Calculated properties

La3PdGa3Ge2 (P-62m), (10-10) surface, 6.3 Å film; r2SCAN; mean NN distance: 2.743 Å; z_max − z_min of the slab's atomic positions: 5.122 Å; separation of the closest pair of atoms: 2.602 Å
CsGaH₄ (Pnma), (100) surface, 9.9 Å film; r2SCAN; VBM depth below vacuum: 6.3 eV
WAg (Cmme), (110) surface, 10.3 Å film; PBEsol; workfunction: 4.5 eV
ZnMoO4 (P2/c), Ge substituting for Mo, 1 in 4; r2SCAN+rVV10; total magnetization of the cell: 2 μB; maximum local spin moment: 0.739 μB
strontium zinc oxide (R3̄m); PBEsol; elastic stiffness coefficient c13: 54.22 GPa; elastic stiffness coefficient c33: 193.0 GPa; elastic stiffness coefficient c44: 1.34 GPa; Poisson's ratio (Voigt–Reuss–Hill average): 0.420
NbMoGe₄ (C2/m), vanadium substitutional on Mo, 1 in 6; PBEsol; mean density of states in a window of roughly ±0.4 eV centred on E_F: 0.335 states/eV per atom
BaSr₂AlO (Pmmm), neutral Sr vacancy, 30-atom cell; HSE06; mean density of states in a window of roughly ±0.4 eV centred on E_F: 0.589 states/eV per atom
BiSb7S12 (Pm); PET-OMAD-S+D3(BJ) (machine-learned potential); Voigt–Reuss–Hill shear modulus: 27.11 GPa; Hill-averaged Young's modulus: 68.25 GPa; highest Γ-point phonon frequency of the simulation cell: 314.7 cm^-1; mixing energy relative to Sb₂S₃ and Bi₂S₃ in the Pnma structure: 1.049 meV per atom; Poisson's ratio (Voigt–Reuss–Hill average): 0.259
TiTaPt₂Al₄ (Pmm2), neutral Ta-on-Al antisite defect (site 2 of 4), 32-atom cell, from the pure elements; vdW-DF2 (remark: doubtful: it includes the strain energy of another functional's geometry); energy of formation: 0.4 eV
Al₂V₂O₇ (C2/c); HSE06; computed HOMO-LUMO gap: 2.377 eV; maximum local spin moment: 0.819 μB
Ag2ZnSiS4 (Pc), Cu substituting for Zn, 1 in 4; MACE-MPA-0 (machine-learned potential); ΔE_sub: 1.0 eV
full-Heusler HfCo₂Ga, neutral Hf-on-Ga antisite defect, 32-atom cell, from the pure elements; HSE06 (remark: doubtful: it includes the strain energy of another functional's geometry); energy of formation: 0.2 eV